monoclinic Mg₂PbI₆ (space group C2/m) by rVV10 -> lowest optical phonon at the zone centre (negative if imaginary) 26.19 cm⁻¹
triclinic MgGaAlSeS₂Te (space group P1) by LAK -> energy of mixing from MgGaAlSe3Te and MgGaAlS3Te in the P1 structure 2.574 meV/atom
β-indium(II) selenide, uniaxial strain ε = +0.5% along [112̄0] by r2SCAN+D3(BJ) -> lattice constant c 16.93 Å, density 5.408 g/cm³, mean distance to the nearest neighbour 2.643 Å, shortest distance from Se to its first shell of neighbours 2.643 Å, longest distance from Se to its first shell of neighbours 2.646 Å, mean transverse strain -0.133 % [measured: unstrained InSe (hexagonal, P63/mmc): density = 5.55 g/cm³; unstrained InSe (β, P63/mmc): a = 4, c = 16.62 Å (exfoliated flakes, X-ray diffraction)]
CdPb5Se6 (space group C2/m) by r2SCAN meta-GGA -> energy of formation -0.67 eV per atom
stannite-type copper manganese tin selenide, +2% biaxial strain in (001), no Poisson relaxation by r2SCAN meta-GGA -> net moment 0.62 μB per atom
monoclinic Mg₂TiO₄ (dimagnesium titanate) (space group C2/m) by OFR2 -> volume 11.5 Å³ per atom
W7Cu (space group C2/m) by r2SCAN meta-GGA -> mean distance from the Cu site to its 14 nearest neighbours 2.899 Å
tetragonal ordered CdSn₀.₅Ge₀.₅N₂ (space group I4̄) by RPA@r2SCAN -> energy of formation 0.05 eV per atom
tetragonal BaRu₂GeAs (space group I4mm) by HSE06 hybrid DFT -> energy of formation -0.71 eV per atom
hexagonal Te₂Se (space group P6₃mc), uniaxial strain ε = +3% along [11̄00] by DFT-LDA -> energy relative to the unstrained cell 3.784 meV/atom, uniaxial stress, positive in tension 1.459 GPa
monoclinic CuBTeSe (space group Cc) by HSE06 hybrid DFT (remark: without LO-TO splitting) -> top optical phonon 579 cm⁻¹
trigonal Fe₂Co₃Sn (space group P3̄m1) by PBEsol+DMFT -> largest lasting moment of a d shell in the paramagnet 2.608 μB, largest instantaneous moment of a d shell 2.798 μB
cubic SnC₂N₄ (space group Pn3̄m) by PET-MAD-S 1.6+D3(BJ) (machine-learned potential) -> volume 27.7 Å³ per atom
Hf2AlN MAX phase (space group P63/mmc) by PET-OMat-S (machine-learned potential) -> shear modulus (Hill average) 97.98 GPa, Young's modulus (Hill average) 241.7 GPa, elastic constant C11 277.2 GPa, elastic constant C12 74.12 GPa, elastic constant C13 100.0 GPa, elastic constant C33 258.6 GPa
tetragonal Y₃Ru₂Au (space group P4/mmm) by GGA-PBEsol -> volume 20.1 Å³ per atom
rhombohedral LuAgSSe (space group R3̄m), -1.5% (112̄0) biaxial strain by PET-MAD-S 1.6 (machine-learned potential) -> volume 22.3 Å³ per atom
tetragonal Ti₃Pt₂Si (space group P4/mmm) by HSE06 hybrid DFT -> density of states within about 0.2 eV of the Fermi level 0.570 states/eV per atom, shear modulus (Hill average) 77.68 GPa, Young's modulus (Hill average) 205.4 GPa, elastic constant C11 310.4 GPa, elastic constant C12 122.0 GPa, elastic constant C13 132.6 GPa
tetragonal Rh₄Ni (space group I4/m) by HSE06 hybrid DFT -> energy of formation 0.08 eV per atom
InGa2AlSb2As2 (space group Cm) by r2SCAN meta-GGA -> volume 27.2 Å³ per atom
trigonal ordered Cs₀.₅K₀.₅NaTe (space group P3̄m1) by r2SCAN-L -> energy of formation -1.16 eV per atom
orthorhombic RhCu₅ (space group Cmmm) by r2SCAN meta-GGA -> energy of formation 0.01 eV per atom
tetragonal Nb₄Rh₄Ga₂BiSb (space group I4̄), lattice parameters set to Nb₄Co₄Ga₂BiSb values by HSEsol -> lowest optical phonon at the zone centre (negative if imaginary) 119.9 cm⁻¹
tetragonal Ta₃W₂Cu (space group P4/mmm) by HISS -> density of states within about 0.4 eV of the Fermi level 0.702 states/eV per atom
SrCu2Al (space group P63/mmc) by HSE06 hybrid DFT (remark: without LO-TO splitting) -> top optical phonon 306 cm⁻¹